Computed values

At the scalar-relativistic LDA level, a pair of neutral Zn and Ru atoms in vacuum (lowest unrestricted SCF solution located) (remark: unlike r2SCAN's) shows a net number of unpaired spins (0.4 Å apart) of 0.00 and a net number of unpaired spins (2.2 Å apart) of 2.
At the scalar-relativistic MP2 level, a pair of neutral Ti and In atoms in vacuum (lowest unrestricted SCF solution located) (remark: unlike r2SCAN's) shows a net number of unpaired spins (0.6 Å apart) of 1 and a net number of unpaired spins (1.8 Å apart) of 5.